Formula	System	Theory	Remark	Result
a-SiOCN (11 at.% H, Si40O40N18C10H14 supercell)	reaction Si-O + H2S → Si-SH + H-O of one molecule with one Si-O bond, reactant state with the molecule at the site, one scissile bond of 1.63 Å picked for a low-energy TS, attacked Si centre bearing 4 O, departing O bearing 2 Si at 156° to the scissile bond	r2SCAN+rVV10	the glass is a bond-switching model	atoms-in-molecules (AIM) charge on the Si undergoing attack 3.26 e; atoms-in-molecules (AIM) net charge of the leaving oxygen -1.64 e; Bader charge of the sulfur from the molecule 0.06 e; q_Bader(transferred H) -0.01 e
borosilicate glass with four B to 15 Si (modelled as Si30B8O72)	reaction Si-O + HCl → Si-Cl + H-O of one molecule with one Si-O bond, at one 1.61 Å bond picked as typical, with the attacked Si bonded to 4 O, and the leaving O to 2 Si at an angle of 144° to the bond, at the transition state	r2SCAN+rVV10	the glass is a bond-switching model	atoms-in-molecules (AIM) charge on the Si undergoing attack 3.20 e; atoms-in-molecules (AIM) net charge of the leaving oxygen -1.49 e; Bader charge of the chlorine from the molecule -0.75 e; q_Bader(transferred H) 0.66 e
amorphous-phase Si2N2O	reaction Si-O + CH3OH → Si-OCH3 + H-O of one molecule with one Si-O bond, in the final state after cleaving one typical 1.64 Å bond of a 128° Si–O–Si bridge, attacked Si center with 1 O and 3 N ligands, leaving O linked to 2 Si	r2SCAN+rVV10	a learned potential made the glass; other bonds change too; the attacked bond doesn't fully break	atoms-in-molecules (AIM) charge on the Si undergoing attack 3.13 e; atoms-in-molecules (AIM) net charge of the leaving oxygen -1.52 e; Bader charge of the oxygen from the molecule -1.40 e; q_Bader(transferred H) 0.65 e
phosphorus-doped oxide (PSG) with 1 P per 8 Si (Si32P4O74 cell)	reaction Si-O + H2S → Si-SH + H-O of one molecule with one Si-O bond, at one 1.63 Å Si–O bond picked for a low product, with the attacked Si bonded to 4 O, and the leaving O to 2 Si at 137° to the bond, with the molecule next to it before reaction	r2SCAN+rVV10	the glass is a bond-switching model	atoms-in-molecules (AIM) charge on the Si undergoing attack 3.26 e; atoms-in-molecules (AIM) net charge of the leaving oxygen -1.63 e; Bader charge of the sulfur from the molecule 0.08 e; q_Bader(transferred H) -0.03 e